Computed values

AlWMn$_2$ in Fm$\bar{3}$m, cubic was studied in r2SCAN meta-GGA, where its colour CIELAB (L*) equals 74, its colour CIELAB (a*) equals 4, its colour CIELAB (b*) equals -2 and its colour CIELAB (C*) equals 5.